{"compound": "tetragonal O6 W1 Y2", "space_group": "P42/mnm, #136", "system": "point defect Sr_Y, 1 of 8 replaced", "method": "MS2", "calculated HOMO-LUMO gap [eV]": 0.000}
{"compound": "tetragonal Ag1 In1 Te4 Zn2", "space_group": "I-42m, #121", "system": "point defect Pb_In, 1 of 4 replaced", "method": "HSE", "calculated HOMO-LUMO gap [eV]": 0.000}
{"compound": "monoclinic Bi2 Li1 O6 Ru1", "space_group": "P21/c, #14", "method": "vdW-DF2", "remark": "not the ground state; doubtful: the moment doesn't fit the electron count, so bands are partly filled on this k-mesh", "calculated HOMO-LUMO gap [eV]": 0.000}
{"compound": "trigonal Mo2 S5 Te3 W2", "space_group": "P3m1, #156", "system": "point defect Bi_Te (site 3 of 3), 1 of 9 replaced", "method": "HSE", "calculated HOMO-LUMO gap [eV]": 0.000, "M_tot per cell [μ_B]": 1, "maximum local spin moment [μ_B]": 0.412}
{"compound": "triclinic Al1 As4 Ga6 Sb3", "space_group": "P1, #1", "system": "point defect Sn_As (site 2 of 4), 1 of 8 replaced", "method": "DFT-LDA", "calculated HOMO-LUMO gap [eV]": 0.000}
{"compound": "orthorhombic Cs1 In3", "space_group": "F222, #22", "system": "point defect Ga_In (6-fold site), 1 of 18 replaced", "method": "AM05", "calculated HOMO-LUMO gap [eV]": 0.030}
{"compound": "monoclinic Ge1 Si4 Sn5", "space_group": "Cm, #8", "system": "point defect As_Si (next to 4 Sn), 1 of 12 replaced", "method": "GGA-PBEsol", "calculated HOMO-LUMO gap [eV]": 0.000}
{"compound": "Cu2ZnSnS4", "space_group": "I-42m", "method": "vdW-DF3-opt1", "calculated HOMO-LUMO gap [eV]": 0.000}
{"compound": "monoclinic Al3 As4 In4 Sb3", "space_group": "Cm, #8", "method": "HSE", "calculated HOMO-LUMO gap [eV]": 0.178}
{"compound": "413 MAX phase Ti4AlN3", "system": "point defect Pb_Ti (6-fold site), doped with 4.17% lead", "method": "HSE", "calculated HOMO-LUMO gap [eV]": 0.000}
{"compound": "orthorhombic Mn1 O4 W1", "space_group": "Cmcm, #63", "system": "point defect Mn_i^0, 36-atom host supercell", "method": "RS-DDH", "remark": "not the ground state", "calculated HOMO-LUMO gap [eV]": 1.553, "M_tot per cell [μ_B]": 33, "maximum local spin moment [μ_B]": 4.396}
{"compound": "triclinic O9 S2 U1", "space_group": "P-1, #2", "system": "point defect N_O (site 2 of 9), doped with 5.56% nitrogen", "method": "HSE", "calculated HOMO-LUMO gap [eV]": 2.841, "M_tot per cell [μ_B]": 1, "maximum local spin moment [μ_B]": 0.576}